DFT results

- Ir4In3Sb3Te6 in R3, no. 146, gap: HSE06, wavelength: 589, thickness: 500: r2SCAN with independent particles and HSE06's gap spread of the onset of absorption between polarisations 0.14 eV, absorption coefficient at 589 nm 28.89 per μm, limiting solar efficiency of a film 500 nm thick 21.7 %, electronic permittivity by independent particles 18.12